DFT results

| Formula | Symmetry | Theory | θ_D^el [K] |
|---|---|---|---|
| Zr3TaC2N2 | Cmmm | PBEsol | 661.0 |